Calculated properties

DFT-r2SCAN predicts that Fe3Sn7 [Im-3m] has a bulk elastic modulus of 58 GPa. PBEsol+DMFT at 600 K with a fixed double counting, paramagnetic predicts that ZrFe5Si3 [P6_3/m] (double counting: fixed, bands: pbesol, kelvin: 600) has a paramagnetic DMFT band gap of 0.0 eV, a largest long-time local moment (z component, paramagnetic DMFT) of 1.83 Bohr magnetons and a largest DMFT instantaneous local moment m_inst along the spin quantisation axis of 2.34 Bohr magnetons. DFT-r2SCAN gives MnRhGe [Ima2] an elastic shear modulus of 63 GPa and a Young's modulus of 167 GPa. r2SCAN+D4 gives C16H15N3 [P-1] a mean atomic volume of 8.9 Å³/atom. DFT-r2SCAN gives MnPdSb6 [C2/m] a formation energy per atom of -0.17 eV atom⁻¹. DFT-r2SCAN predicts that Ho2Th(130) surface [Immm] has a work function of 3.07 eV. the RPA on the spins' coupling (on r2SCAN+U's orbitals) gives NH4Fe3(SO4)2(OH)6 [C2] a FM stabilisation energy in the random-phase approximation (RPA) of -60 meV per magnetic atom and an exchange coupling J through a single anion (RPA) of -22.6 meV. DFT-r2SCAN predicts that Dy5Co19P12 [P-62m] has a crystal density of 8.54 g/cm³, a formation energy ΔE_cp relative to the most competing phases of 1 meV/atom and an electronic density of states at the Fermi level N(E_F) of 0.33 per eV per atom. r2SCAN+U predicts that CuMnCl3 [R-3] has a formation energy per atom of -1.26 eV atom⁻¹. DFT-r2SCAN gives fcc gadolinium a total magnetic moment per atom of 7.00 μB per atom. In the lab, Gd (hcp, P63/mmc) shows a saturation moment per atom of 7.56 μB (0 K). the RPA on the volume (on PBEsol's orbitals) gives NaScZrO4 [Pmc2_1] a V_RPA of 12.23 Å³/atom. DFT-r2SCAN gives TiTa2O6(10-1) surface [C2/m] a work function of 4.15 eV. DFT-r2SCAN predicts that Lu4Hf3O12(01-1) surface [P-1] has a γ_surf of 1.16 J m⁻². diffusion Monte Carlo on cohesion (with LDA's fixed nodes, against r2SCAN) predicts that CsAlS2 [C2/c] has a ΔE_coh (DMC − DFT) of 0.04 eV atom⁻¹. DFT-r2SCAN gives Sr2Mn2O5 [Pbam] a total magnetic moment per atom of 0.00 μB per atom. DFT-r2SCAN gives Rb3Mg2H7 [I4/mmm] (remark: the crystal is unstable) a H2 release energy of 0.99 eV per molecule. DFT-r2SCAN predicts that Nd2Fe15Al2(10-11) surface [R-3m] has a γ_surf of 1.74 J m⁻². DFT-r2SCAN gives Ca4ZrN4(011) surface [P-1] a γ_surf of 1.16 J m⁻². DFT-r2SCAN predicts that Mn5Ga2B2 [Cmce] has a maximum local moment m_max of 2.79 Bohr magnetons, a saturation magnetic polarisation J_s of 0.00 T, a magnitude of the spin polarisation P at the Fermi energy of 0.00 % and an E(lowest non-FM order) − E(FM) of -69 meV per magnetic atom. r2SCAN+rVV10 predicts that Si2BP [I-42d] has a bulk elastic modulus of 127 GPa. r2SCAN+rVV10 gives ordered Ba0.5Ca0.5Te2 [P4/nbm] an elastic shear modulus of 22 GPa and a Young's modulus of 55 GPa. r2SCAN+rVV10 predicts that In2AlAsS3(010) surface [Cm] has a γ_surf of 0.54 J m⁻². r2SCAN+rVV10 predicts that Tm2NiSn6(130) surface [Cmmm] (without spin polarization) has a work function of 4.42 eV. r2SCAN+U gives the (110) surface of NiSiO3 [C2/c] a γ_surf of 1.07 J m⁻².